Computed values

Formula & Space group & Theory & Result \\
\hline
monoclinic As$_5$TeY$_6$ & C2/m & r²SCAN+rVV10 & Y–As nearest-neighbor distance 2.81 Å; Y–Te nearest-neighbor distance 3.05 Å \\
tetragonal Nb$_5$VW$_2$ & I4/mmm & DFT-r2SCAN & Nb–W nearest-neighbor distance 2.78 Å; NN Nb–Nb separation 2.82 Å; Nb–V nearest-neighbor distance 2.82 Å \\
monoclinic AuBPd$_3$ & C2/m & DFT-r2SCAN & Pd–B nearest-neighbor distance 2.13 Å; Pd–Au nearest-neighbor distance 2.80 Å \\
rhombohedral Cs$_4$Np$_3$S$_8$Sc & R$\bar{3}$m & r²SCAN+rVV10 & Sc–S nearest-neighbor distance 2.67 Å; Np–S nearest-neighbor distance 2.80 Å; Cs–S nearest-neighbor distance 3.45 Å \\
monoclinic Ge$_2$La$_6$SeTe$_3$ & C2/m & r²SCAN+rVV10 & La–Ge nearest-neighbor distance 2.99 Å; La–Se nearest-neighbor distance 3.10 Å; La–Te nearest-neighbor distance 3.25 Å \\
tetragonal AuPd$_2$Zn$_9$ & P4/mmm & DFT-r2SCAN & Pd–Zn nearest-neighbor distance 2.67 Å; NN Zn–Zn separation 2.67 Å; Au–Zn nearest-neighbor distance 2.74 Å \\
tetragonal AlAu$_2$CuTe$_4$ & I$\bar{4}$2m & r²SCAN+rVV10 & Cu–Te nearest-neighbor distance 2.53 Å; Al–Te nearest-neighbor distance 2.63 Å; Au–Te nearest-neighbor distance 2.69 Å \\
Ba2SiSe2S2 & P21/m & r²SCAN+rVV10 & Si–S nearest-neighbor distance 2.12 Å; Si–Se nearest-neighbor distance 2.26 Å; Ba–S nearest-neighbor distance 3.07 Å \\
NaAgP2O6 & C2/c & DFT-r2SCAN & P–O nearest-neighbor distance 1.48 Å; Na–O nearest-neighbor distance 2.33 Å; Ag–O nearest-neighbor distance 2.45 Å \\
monoclinic Ir$_2$Sm$_5$ & C2/c & DFT-r2SCAN & Sm–Ir nearest-neighbor distance 2.78 Å \\
orthorhombic As$_2$SeY$_3$ & Immm & DFT-r2SCAN & Y–As nearest-neighbor distance 2.86 Å; Y–Se nearest-neighbor distance 2.90 Å \\
La8IrSn2 & C2/m & DFT-r2SCAN & La–Ir nearest-neighbor distance 2.84 Å; NN La–La separation 3.08 Å; La–Sn nearest-neighbor distance 3.39 Å \\
rhombohedral H$_6$Ir$_2$MgTh & R$\bar{3}$m & DFT-r2SCAN & Ir–H nearest-neighbor distance 1.64 Å; Mg–H nearest-neighbor distance 2.09 Å; Th–H nearest-neighbor distance 2.50 Å \\
orthorhombic ordered Zr$_{0.75}$Ti$_{0.25}$Ru & Pmmm & DFT-r2SCAN & Ti–Ru nearest-neighbor distance 2.71 Å; Zr–Ru nearest-neighbor distance 2.74 Å \\
hexagonal Hf$_9$SW$_4$ & P6$_3$/mmc & DFT-r2SCAN & Hf–S nearest-neighbor distance 2.68 Å; NN W–W separation 2.71 Å; Hf–W nearest-neighbor distance 2.88 Å \\
C12H10AgN5O3 & P-1 & r²SCAN+rVV10 & C–H nearest-neighbor distance 1.08 Å; O–N nearest-neighbor distance 1.25 Å; NN N–N separation 1.31 Å; C–N nearest-neighbor distance 1.34 Å; Ag–N nearest-neighbor distance 2.18 Å \\
orthorhombic F$_5$RaRh & Immm & DFT-r2SCAN & Rh–F nearest-neighbor distance 1.96 Å; Ra–F nearest-neighbor distance 2.87 Å \\
monoclinic Cl$_8$CsRb$_2$Tc & P2/m & r²SCAN+rVV10 & Tc–Cl nearest-neighbor distance 2.36 Å; NN Cl–Cl separation 2.66 Å; Rb–Cl nearest-neighbor distance 3.17 Å; Cs–Cl nearest-neighbor distance 3.68 Å \\
NaGeOsO5 & C2/c & DFT-r2SCAN & Ge–O nearest-neighbor distance 1.75 Å; Os–O nearest-neighbor distance 1.89 Å; Na–O nearest-neighbor distance 2.37 Å \\
Remeika phase Co$_4$La$_3$Sn$_{13}$ & - & DFT-r2SCAN & Co–Sn nearest-neighbor distance 2.62 Å; NN Sn–Sn separation 3.04 Å; La–Sn nearest-neighbor distance 3.34 Å \\
tetragonal MnN$_4$PZn$_2$ & I$\bar{4}$2m & DFT-r2SCAN & P–N nearest-neighbor distance 1.65 Å; Mn–N nearest-neighbor distance 2.01 Å; Zn–N nearest-neighbor distance 2.01 Å \\
monoclinic BLaS$_3$ & C2/m & DFT-r2SCAN & B–S nearest-neighbor distance 1.91 Å; La–S nearest-neighbor distance 2.96 Å \\
cubic O$_{12}$PbPu$_3$Tl$_4$ & Im$\bar{3}$m & r²SCAN+U & Pu–O nearest-neighbor distance 1.90 Å; Pb–O nearest-neighbor distance 2.45 Å; Tl–O nearest-neighbor distance 3.08 Å \\
FePt5Cu4 & P4/mmm & DFT-r2SCAN & Pt–Cu nearest-neighbor distance 2.63 Å; Fe–Pt nearest-neighbor distance 2.65 Å \\
KSm(SO4)2 & P-1 & DFT-r2SCAN & S–O nearest-neighbor distance 1.47 Å; Sm–O nearest-neighbor distance 2.37 Å; K–O nearest-neighbor distance 2.63 Å \\
orthorhombic Ga$_3$Sc$_2$Zn$_3$ & Pmmm & DFT-r2SCAN & NN Zn–Zn separation 2.80 Å; Zn–Ga nearest-neighbor distance 2.81 Å; Sc–Ga nearest-neighbor distance 2.83 Å \\
cubic AuInPtSc & F$\bar{4}$3m & DFT-r2SCAN & Pt–In nearest-neighbor distance 2.88 Å; Sc–Au nearest-neighbor distance 2.88 Å; Sc–Pt nearest-neighbor distance 2.88 Å \\
trigonal Cu$_2$GeSnY$_2$ & P3m1 & DFT-r2SCAN & Cu–Ge nearest-neighbor distance 2.59 Å; Cu–Sn nearest-neighbor distance 2.61 Å; Y–Cu nearest-neighbor distance 2.89 Å \\
orthorhombic Au$_2$Pd$_2$Sn & Imma & DFT-r2SCAN & Pd–Sn nearest-neighbor distance 2.80 Å; NN Au–Au separation 2.83 Å; Pd–Au nearest-neighbor distance 2.83 Å \\
CoIr & C2/m & DFT-r2SCAN & Co–Ir nearest-neighbor distance 2.54 Å \\
Na2Sr2MoO6 & C2/m & DFT-r2SCAN & Mo–O nearest-neighbor distance 1.93 Å; Na–O nearest-neighbor distance 2.31 Å; Sr–O nearest-neighbor distance 2.46 Å \\
monoclinic Ga$_2$Ti$_3$Zn$_4$ & C2/m & DFT-r2SCAN & NN Zn–Zn separation 2.40 Å; Zn–Ga nearest-neighbor distance 2.44 Å; Ti–Zn nearest-neighbor distance 2.82 Å \\